Simulation summary

HfPdCu4 in F-43m by r2SCAN-L => formation energy -0.31 eV per atom
Bi2AsSeS in C2/m by PBEsol+SOC (remark: doubtful: it includes the strain energy of another functional's geometry) => formation energy -0.17 eV per atom
XA-type Mn2FeAl, in the Mn2FeGa lattice by PBEsol (remark: doubtful; without LO-TO splitting) => highest zone-center phonon frequency 378 cm⁻¹
Pd3PtIn4 in Pm by HSE12s+SOC => density of states within about 0.2 eV of the Fermi level 0.288 states/eV per atom
Mo2Cu in I4/mmm by PBEsol => bulk modulus 230 GPa
SnC2N2O2 in P-1 by r2SCAN+rVV10 (remark: without LO-TO splitting) => highest zone-center phonon frequency 2291 cm⁻¹
Na2AuCoO4 in Cm, ε_biax = -0.75% in the (100) plane by PBEsol (remark: doubtful: it relaxed to a cell whose proportions differ from the given one's by over 8%) => highest zone-centre vibration of the computed cell 663.0 cm⁻¹, largest spin moment on one atom 1.451 μB, energy relative to the unstrained cell 0.475 meV/atom, mean in-plane stress, positive in tension -0.737 GPa
ordered Ga0.5Al0.5BAsP in Pm by HSE06 => calculated band gap 0.92 eV
IrGa2 in Fm-3m by SCAN => density of states within about 0.2 eV of the Fermi level 0.395 states/eV per atom, mean Fermi velocity 9.274 10⁵ m/s
Mn3PtN antiperovskite by HSE06 (remark: not the ground state; without LO-TO splitting) => highest zone-center phonon frequency 587 cm⁻¹
Cu2ZnSiS4 in Pmn2_1, ε_biax = -0.75% in the (001) plane by r2SCAN => static dielectric constant 8.7
K2LiSb in R3m by PBEsol => lowest optical phonon at the zone centre (negative if imaginary) 89.81 cm⁻¹
GaTaO4 in Cmmm, uniaxial [100] strain of +3%, laterally clamped by LDA => calculated smallest direct gap 1.571 eV
Zr4PdAg3 in P4/mmm by MACE-MPA-0 (machine-learned potential) => formation energy -0.16 eV per atom
Lu4O4HF3 in Pm by r2SCAN => highest zone-centre vibration of the computed cell 1029 cm⁻¹, energy of mixing from LuOH and LuOF in the R-3m structure 7.138 meV/atom
Bi2OS2 in P4/nmm, +3% biaxial strain in the (110) plane, other dimensions held by r2SCAN+D3(BJ) (remark: without LO-TO splitting) => highest zone-center phonon frequency 466 cm⁻¹
LaGaAl3 in I4mm by PET-MAD-S 1.6 (machine-learned potential) => lowest optical phonon at the zone centre (negative if imaginary) 85.81 cm⁻¹
LiCuSe in F-43m by PBEsol => bulk modulus 65 GPa
ordered CaAl1.5Ga0.5Te4 in Pm by PBEsol (remark: doubtful) => mean electronic relative permittivity 9.251, long-wavelength refractive index (mean over directions) 3.042
NiCuTe in P4/nmm by PBEsol => lowest optical phonon at the zone centre (negative if imaginary) 65.85 cm⁻¹, resistivity from phonons at 300 K (in the basal plane) 24.44 μΩ cm, resistivity from phonons at 300 K (along c) 24.45 μΩ cm, electron-phonon coupling constant λ 0.392, electrons' mean free path at 300 K 5.169 nm
Cs2SiCl6 in Fm-3m by AM05 (remark: without LO-TO splitting) => highest zone-center phonon frequency 408 cm⁻¹
Ta2VCo3 in R-3m by PBEsol => volume 12.7 Å³ per atom
1T-VTe2 in P-3m1 by HSEsol => net magnetic moment 0.50 μB per atom
Cs2PdC2 in P-3m1 by GW (G0W0 from HSE06) => calculated smallest direct gap 2.941 eV